Computed values

[PET-OMAD-S (machine-learned potential)] SnGeSi in P-3m1, +3% (0001) biaxial strain: E_strain = 16.25 meV atom⁻¹, mean in-plane stress (negative in compression) = 3.254 GPa
[DFT-r2SCAN] InAl3P2Sb2 in R3m, +1% biaxial strain in the (0001) plane: E_strain = 2.240 meV atom⁻¹, mean in-plane stress (negative in compression) = 1.353 GPa
[Stillinger-Weber (force field)] zinc-blende cadmium(II) sulfide in F-43m, applied [110]–[001] shear of +3%: E_strain = 3.248 meV atom⁻¹, stress in shear = 1.397 GPa
[DFT-PBEsol] Ca2LaNbO6 in R3, +2% biaxial (0001) strain at constant perpendicular cell length: E_strain = 11.02 meV atom⁻¹, mean in-plane stress (negative in compression) = 5.949 GPa
[PET-OMAD-S (machine-learned potential)] Sn3As2SeS5 in P1, -0.5% (010) biaxial strain: E_strain = 0.146 meV atom⁻¹, mean in-plane stress (negative in compression) = -0.196 GPa
[DFT-PBEsol] InAlN2 in Pmn21, +0.8% uniaxial strain along [010]: E_strain = 0.548 meV atom⁻¹, σ_uniaxial (tensile > 0) = 1.867 GPa
[BEEF-vdW] cassiterite (stannic oxide), +0.8% axial strain in the [110] direction: E_strain = 0.639 meV atom⁻¹, σ_uniaxial (tensile > 0) = 2.339 GPa
[OFR2] Ga2AlPAs2 in P3m1, +1.5% (0001) biaxial strain: E_strain = 5.614 meV atom⁻¹, mean in-plane stress (negative in compression) = 2.357 GPa
[DFT-r2SCAN] ScInGa2N4 in R-3m, -1.2% (0001) biaxial strain: E_strain = 5.220 meV atom⁻¹, mean in-plane stress (negative in compression) = -6.377 GPa
[SevenNet-l3i5+D3(BJ) (machine-learned potential)] Bi4As2Se3 in P-3m1, -3% axial strain in the [1-100] direction: E_strain = 3.453 meV atom⁻¹, σ_uniaxial (tensile > 0) = -1.322 GPa
[DFT (LDA)] MgTl2SiSe4 in I-42m, +1% (001) biaxial strain: E_strain = 0.952 meV atom⁻¹, mean in-plane stress (negative in compression) = 0.632 GPa
[DFT-PBEsol] LiTlS in P3m1, applied [0001]–[1-100] shear of +2.25%: E_strain = 0.176 meV atom⁻¹, stress in shear = 0.111 GPa
[r2SCAN+SOC] Pt2B in P63/mmc, +2.25% (0001) biaxial strain (remark: doubtful): E_strain = 12.54 meV atom⁻¹
[PET-OMat-S (machine-learned potential)] Mg2CdSe2Te in Cmc21, -1% axial strain in the [100] direction: E_strain = 0.399 meV atom⁻¹, σ_uniaxial (tensile > 0) = -0.440 GPa
[PET-OMat-S+D3(BJ) (machine-learned potential)] dicopper oxide in Pn-3m, applied [110]–[001] shear of +3%: E_strain = -0.047 meV atom⁻¹, stress in shear = -0.467 GPa
[SevenNet-l3i5 (machine-learned potential)] zinc germanium nitride in R-3m, -1% (10-10) biaxial strain: E_strain = 2.228 meV atom⁻¹, mean in-plane stress (negative in compression) = -3.589 GPa